Simulation summary

formula & symmetry & system & theory & remark & result & observed \\
\hline
Pd2InF7 & P21/c & - & DFT-r2SCAN & - & net magnetic moment 0.00 μB per atom & - \\
TcNi2B2 & C2/m & - & DFT-r2SCAN & - & formation energy -0.32 eV per atom & - \\
Mn$_3$Li$_8$Si$_4$O$_{15}$ & Cm, no. 8 & - & r²SCAN+U & - & gain of a non-collinear order over the lowest collinear one 20.8 meV per magnetic atom; gain of a non-collinear order with the crystal held 20.4 meV per magnetic atom; gain of a non-coplanar order over the lowest flat or collinear one 0.0 meV per magnetic atom; gain of the lowest order found, collinear or not, over the try's own 20.8 meV per magnetic atom; angle between the nearest spins that lie on no one line 122 °; net moment per magnetic atom with spins free to turn 0.00 μB & - \\
RuZrCoO$_6$ & Pna2$_1$, no. 33 & - & r²SCAN+U & - & largest atomic moment 1.35 μB; magnetisation 0.00 T; lead of parallel spins over the best other order -38 meV per magnetic atom & - \\
Mn$_3$Y$_2$Se$_3$Br$_6$ & R3c, no. 161 & - & DFT-r2SCAN & - & formation energy -1.50 eV per atom & - \\
PbMgNa$_2$ & P4/nmm, no. 129 & (101) surface & DFT-r2SCAN & - & work function 2.22 eV & - \\
InYN$_2$ & R3m, no. 160 & - & DFT-r2SCAN & - & calculated band gap 0.00 eV & - \\
sillimanite (Al2SiO5) & Pnma & - & the RPA on two polymorphs & - & correction by the RPA to the energy above the start 0.0 meV per atom; energy above the start by the RPA 0.0 meV per atom; lowering by the RPA of the energy above the start 0.0 meV per atom & - \\
NbRuO$_5$ & P-1, no. 2 & - & r²SCAN+rVV10 & - & net magnetic moment 0.00 μB per atom & - \\
magnesium dititanate (MgTi$_2$O$_5$) & C2/m, no. 12 & NSP calculation & r²SCAN+U & - & density 3.83 g/cm³ & MgTi2O5 (Cmcm): density 3.58 g/cm³ \\
CrSc$_2$ZnO$_6$ & P2$_1$/c, no. 14 & - & r²SCAN+U & - & largest atomic moment 1.66 μB; magnetisation 0.00 T; lead of parallel spins over the best other order -24 meV per magnetic atom & - \\
NbHfTh$_2$Sb$_2$ & Immm, no. 71 & - & DFT-r2SCAN & - & bulk modulus 109 GPa & - \\
Ti$_2$GaSiN$_5$ & C2/c, no. 15 & - & DFT-r2SCAN & - & calculated band gap 1.30 eV & - \\
zincblende lithium bromide & - & - & the relaxation of a second structure type (r²SCAN) & - & calculated change of the functional's gap to the rock-salt form 0.22 eV; change of volume to the rock-salt form -17.7 % & - \\
Zr$_2$BaO$_5$ & Cmmm, no. 65 & - & DFT-HSE06 & - & calculated least direct gap 4.54 eV & - \\
B6As & R-3m & - & derived from diffusion Monte Carlo on cohesion (with LDA's fixed nodes) and from the RPA on formation and cohesion (on r²SCAN's orbitals) & - & shortfall of the RPA's cohesive energy 0.39 eV per atom & - \\
TiSc$_2$SrS$_6$ & C2/m, no. 12 & - & DFT-r2SCAN & - & net magnetic moment 0.00 μB per atom & - \\
Cd3Cr9AsS15 & Pm & - & DFT-r2SCAN & - & calculated band gap 0.00 eV & - \\
AcSbS$_3$ & P2$_1$2$_1$2$_1$, no. 19 & - & r²SCAN+rVV10 & - & density 5.57 g/cm³; energy above competing phases 11 meV/atom; cohesive energy 4.60 eV/atom & - \\
Zn4Ge5As6Po & F-43m & - & DFT-r2SCAN & - & bulk modulus 64 GPa & - \\
CoFeSi$_2$ & P2$_1$, no. 4 & - & DFT-r2SCAN & - & gain of a spin spiral over the lowest collinear order 0.0 meV per magnetic atom; angle from collinear of the spiral's nearest spins that turn 0.00 °; twist of the spin spiral 0 ° per nm & - \\
Fe$_3$Cs$_5$O$_6$ & P2$_1$2$_1$2$_1$, no. 19 & - & r²SCAN+U & - & bulk modulus 27 GPa & - \\
rhombohedral FeMoO3 & R-3 & - & r²SCAN+U & - & density 5.98 g/cm³ & - \\
PtNiGeO$_5$ & P-3, no. 147 & - & r²SCAN+U & - & density 8.41 g/cm³; energy above competing phases 76 meV/atom & - \\
ScBe$_2$SmS$_5$ & Pnma, no. 62 & - & r²SCAN+rVV10 & 4f levels left out & calculated least direct gap 1.14 eV & - \\
Ta2CoB2 & P4/mbm & - & DFT-PBEsol & - & volume 10.9 Å³ per atom & - \\
SnHg$_2$Cu$_2$Se$_5$ & C2, no. 5 & - & DFT-r2SCAN & - & net magnetic moment 0.00 μB per atom & - \\
PdNi$_4$Co$_4$ & I4/mmm, no. 139 & j: 0.44, double counting: fixed, bands: r2scan, kelvin: 300 & r²SCAN+DMFT at 300 K with J = 0.44 eV and a fixed double counting, paramagnetic & - & paramagnet's gap by DMFT 0.0 eV; paramagnet's largest lasting local moment along one axis by DMFT 0.39 μB; largest instantaneous local moment along one axis by DMFT 1.44 μB & - \\
Ta5B3 & Cmcm & - & DFT-r2SCAN & - & formation energy -0.68 eV per atom & - \\
Ag$_2$BaTe$_2$O$_8$ & C2, no. 5 & - & DFT-HSE06 & - & calculated band gap 2.63 eV & - \\
half-Heusler titanium nickel tin & - & - & DFT-r2SCAN & - & density 7.27 g/cm³; energy above competing phases -144 meV/atom; cohesive energy 4.78 eV/atom & density 7.14 g/cm³ (AgAsMg type, powder, X-ray density) \\
Zn$_2$Mn$_3$Ge$_5$ & Cmcm, no. 63 & - & DFT-r2SCAN & - & density 6.38 g/cm³; energy above competing phases 129 meV/atom; cohesive energy 3.17 eV/atom; states at Fermi level 0.37 per eV per atom & - \\